DFT results

## intermetallic NiTa7 (No. 123)
SOGGA results
volume: 16.7 Å³/atom

## ZrRuCoSi2 (I-4m2)
LAK results
calculated band gap: 0.00 eV

## GaNbO4 (gallium niobium oxide) (No. 216), +1.5% uniaxial strain along [110]
PBEsol+DMFT results
largest lasting moment of a d shell in the paramagnet: 0.000 μB
largest instantaneous moment of a d shell: 1.389 μB

## HgMg3Se3Te (P3m1), -2.4% biaxial strain in the (11-20) plane
PET-OMat-S+D3(BJ) (machine-learned potential) results
lowest optical phonon at the zone centre (negative if imaginary): 20.23 cm⁻¹